DFT results

| Crystal | Space group | System | Method | Remark | Work function [eV] | experiment |
|---|---|---|---|---|---|---|
| (101) W2B surface | I4/mcm, tetragonal | 9.0 Å film | r²SCAN | - | 4.3 | - |
| VCl3 | - | nanosheet | r²SCAN | doubtful | 6.1 | - |
| Sb4S3SeTe2 | - | neutral Te vacancy (V_Te) (6-fold site) in a sheet, 20-atom cell | PBEsol+D3 | doubtful | 4.5 | - |
| (10-11) Al3Ni2 surface | R-3m, rhombohedral | 9.5 Å film | GGA-PBEsol | - | 4.4 | - |
| (010) HfTi2NbN4 surface | C2/m, monoclinic | 7.6 Å film | GGA-PBEsol | - | 3.3 | - |
| Ru2Ir | - | (0001) film, about 13 Å thick ({111} on the underlying cubic axes) | PW91 | - | 5.2 | - |
| MnP-type NiSi | Pnma | (001) surface, 5.6 Å film | RPBE | - | 4.1 | NiSi (Pnma): work function 4.7 eV |
| RuNiSi4 | - | slab cut parallel to the (101) plane, about 13 Å thick ({111} on the underlying cubic axes), with Ge for the outermost Si | LDA | - | 4.6 | - |
| (11-20) PdAuCuSn2 surface | P3m1, trigonal | 4.4 Å film | r²SCAN | - | 4.5 | - |
| (111) L12-ordered Au3Cu surface | - | 11.5 Å film | r²SCAN | - | 5.1 | - |
| TaTiAl8 | P2/m | (110) surface, 7.6 Å film | r²SCAN | - | 4.2 | - |
| TiMoC | P3m1 | (11-20) surface, 6.0 Å film | LDA | - | 3.8 | - |